DFT results

crystal, symmetry, method, remark, electron effective mass [mₑ]
LaSe2Cl2, C2/m, r2SCAN+D3(BJ), doubtful: the gap is so narrow that the bands may be inverted, 0.43
RbSnP, R3m, PBEsol+D3(BJ), -, 0.34
K2H2Se, C2/c, r²SCAN, doubtful: two programs disagree under PBEsol, 0.61
AlNbO4, F-43m, HSE, -, 0.69
Ga3AlP3N, R3m, N12, doubtful: the gap is so narrow that the bands may be inverted, 0.14
InAl5As3P3, P3m1, r2SCAN-L, -, 0.35
wolframite-type MgMoO4, -, BLYP, -, 1.73
Mg6GeO8, Fm-3m, LDA+U, -, 0.37
VNbO5, P4/nmm, rVV10, doubtful, 1.59
Ag2ZnSiSSe3, Cm, r²SCAN, -, 0.15
Y3BiO2S4, Cm, DFT-LDA, -, 0.50
Pb2GeO4, P1, DFT-LDA, -, 0.60
SrCu2SiS3Se, P1, TASK, -, 0.46
Ba3Lu4O9, R32, TASK, -, 2.28
NaScGeO4, I-4, r²SCAN, -, 0.57
Cd4HgS4Se, R3m, LMBJ, -, 0.20